First-principles data

* ZrMgTe2 [P63/mmc]: SCAN (remark: doubtful) conduction-band effective mass 0.15 m0
* Mg2In2O5 [P-3m1]: rev-vdW-DF2 conduction-band effective mass 0.26 m0
* Ti3S5Te [P31m], same cell size and shape as Hf3S5Te: r2SCAN+D3(BJ) (remark: doubtful) conduction-band effective mass 1.34 m0
* C12H9NOS2 [P21/c], at a pressure of 1 GPa: r2SCAN+D3(BJ) (remark: doubtful: the cell isn't fully relaxed) conduction-band effective mass 3.93 m0
* SbAsSe4 [P-1]: r2SCAN+D3(BJ) conduction-band effective mass 0.37 m0
* 2H-tungsten diselenide, [11-20], [1-100] shear strain component = +2.25%: DFT-r2SCAN (remark: doubtful) conduction-band effective mass 0.51 m0
* K4Cu2AsSb [Amm2], -3% uniaxial strain along [100]: revTPSS conduction-band effective mass 0.38 m0
* NaK7O4 [Imm2]: r2SCAN+rVV10 conduction-band effective mass 0.40 m0
* C34H20F4O2 [P-1], at a pressure of 6 GPa: mBEEF (remark: doubtful) conduction-band effective mass 1.98 m0
* PtS2Cl6 [P-1]: DFT (LDA) (remark: doubtful) conduction-band effective mass 0.73 m0
* LaInWO6 [P312]: GAM conduction-band effective mass 0.94 m0
* Ti4CaSrO10 [P1], (100) biaxial strain, ε = -2%: WC conduction-band effective mass 1.17 m0
* C6H10N4O [P-1]: DFT-r2SCAN conduction-band effective mass 2.68 m0
* C10H14O4Pt [P-1], at 1.5 GPa: r2SCAN+rVV10 conduction-band effective mass 2.20 m0
* Sc2MgO4 [Cmce], same cell size and shape as MgLu2O4: mBEEF conduction-band effective mass 1.34 m0
* Hg3Zn5S7Se [P3m1]: DFT-HSE06 conduction-band effective mass 0.15 m0
* Na9PTe3 [Pm-3m]: HLE17 conduction-band effective mass 0.27 m0
* MgHCl [P63/mmc]: GLLB-SC conduction-band effective mass 0.49 m0
* AlCuMg2S4 [I-42m], same cell size and shape as Mg2CuAlSe4: DFT-HSE06 conduction-band effective mass 0.24 m0
* C6H16O4P2 [P-1]: HSE06+D3(BJ) conduction-band effective mass 1.07 m0
* alpha-tellurium dioxide, (001) biaxial strain, ε = +3%: LAK conduction-band effective mass 0.91 m0
* Cd2Pb3S5 [I4/mmm], (100) biaxial strain, ε = -0.75%: r2SCAN+rVV10 (remark: doubtful) conduction-band effective mass 0.26 m0
* Be2Cd3Se5 [Imm2]: DFT-r2SCAN conduction-band effective mass 0.16 m0
* Ti3HfO8 [C222]: DFT-PBEsol conduction-band effective mass 0.66 m0